DFT results

| compound | case | functional | lowest zone-center optical phonon frequency (negative if imaginary) [cm-1] |
|---|---|---|---|
| Mo₂SSe₃ | two-dimensional structure, strained +0.75% along both in-plane axes | GFN1-xTB (tight binding) | 90.80 |